{"compound": "oxygen vacancy (V_O) in low-density amorphous InGaZnO4 (ρ = 5.53 g/cm³)", "method": "HISS", "remark": "a learned potential made the glass; leaves out levels buried in the valence band; some of its traps are shallow in r2SCAN, and may ionise in a larger cell", "σ of the occupied KS defect level over sites, charge 0 [eV]": 0.44}